Computed values

Bi₂ClO₄Tb in P4/mmm | r2SCAN | rms displacement along one axis at 0 K (Tb): 0.031 Å | rms displacement along one axis at 0 K (Bi): 0.030 Å | rms displacement along one axis at 0 K (O): 0.055 Å | rms displacement along one axis at 0 K (Cl): 0.065 Å